## bis(hexafluoroacetylacetonato)palladium adsorbed on bare Cu(111), molecular adsorption, coverage 0.67 nm⁻²
vdW-DF2 results
closest bonding distance of adsorbate Pd to surface Cu: 2.70 Å